First-principles data

[r²SCAN+rVV10] Cs3PuSe6Y2 (C2/m, monoclinic): ΔE_f = -1.97 eV/atom
[r2SCAN] Ca2NAt (R-3m): ΔE_f = -1.22 eV/atom
[r2SCAN] B4Mo3V3 (Amm2, orthorhombic): ΔE_f = -0.68 eV/atom
[r2SCAN] AcBiO6Ti (P-31c, trigonal): ΔE_f = -2.55 eV/atom
[r2SCAN] Ca4In3Zn (P4/mmm, tetragonal): ΔE_f = -0.49 eV/atom
[r2SCAN] AlCuPdZr (F-43m, cubic): ΔE_f = -0.62 eV/atom
[r2SCAN] SrIr2Ga5 (Immm): ΔE_f = -0.55 eV/atom
[r2SCAN] BaLaPt10 (Pmmm): ΔE_f = -0.70 eV/atom
[r²SCAN+rVV10] Bi3In5 (I4/mcm, tetragonal): ΔE_f = 0.02 eV/atom
[r2SCAN] AuCo3La3 (P21/m, monoclinic): ΔE_f = -0.18 eV/atom
[r2SCAN] Co4Rh (I4/m, tetragonal): ΔE_f = -0.02 eV/atom
[r2SCAN] Sc2Zn3Ge3 (Pmmm): ΔE_f = -0.39 eV/atom
[r2SCAN] Bi2(SO4)3 (C2/c): ΔE_f = -1.44 eV/atom [lab value: Bi2(SO4)3 (phase not stated): formation enthalpy = -2544.3 kJ/mol, or -1.5512 eV/atom (298 K)]
[r2SCAN] B2Li3LuO6 (P21/c, monoclinic): ΔE_f = -2.79 eV/atom
[r2SCAN] Al5Fe6Mn (Cmmm, orthorhombic): ΔE_f = -0.14 eV/atom
[r²SCAN+rVV10] Ag2EuKTe4 (P4mm, tetragonal): ΔE_f = -0.83 eV/atom